compound  symmetry  system  functional  remark  result
orthorhombic Au1 Cu1 Sn2  No. 51  ε_[010] = -1.5%, uniaxial  SevenNet-0 (machine-learned potential)  -  energy relative to the unstrained cell 0.439 meV/atom; uniaxial stress, positive in tension -0.441 GPa
orthorhombic Ge1 Si5 W3  No. 44  biaxial ε_∥ = -0.8%, (001) plane  DFT (PBE)  doubtful  density of states within about 0.2 eV of the Fermi level 0.115 states/eV per atom
cubic Cr2 Sn1 V1  No. 225  -  DFT (PBEsol)  doubtful  density of states within about 0.2 eV of the Fermi level 0.411 states/eV per atom; mean Fermi velocity 1.777 10⁵ m/s; spin polarisation near the Fermi level -75.69 %; shear modulus (Hill average) 81.38 GPa; Young's modulus (Hill average) 210.3 GPa; elastic constant C11 262.1 GPa
orthorhombic Bi1 Sb1 Te4  No. 31  -  PBE+D3(BJ)  -  volume 31.4 Å³ per atom